Computed values

ordered Ga<sub>0.5</sub>Al<sub>0.5</sub>P<sub>0.5</sub>Sb<sub>0.5</sub> (R3m), (11-20) surface, t<sub>film</sub> = 6.2 Å
functional: PBE+D3
valence band maximum below the vacuum level: 5.05 eV

cadmoselite (CdSe), (10-10) surface, t<sub>film</sub> = 7.4 Å
functional: PBEsol+D3(BJ)
valence band maximum below the vacuum level: 5.69 eV
experiment: CdSe (P63mc): ionisation energy 6.65 eV

TaVO<sub>5</sub> (P2<sub>1</sub>/m), (010) surface, t<sub>film</sub> = 5.6 Å
functional: PBEsol
valence band maximum below the vacuum level: 6.92 eV

AlTaO<sub>4</sub> (I4<sub>1</sub>md), (110) surface, t<sub>film</sub> = 9.2 Å
functional: r2SCAN
valence band maximum below the vacuum level: 8.28 eV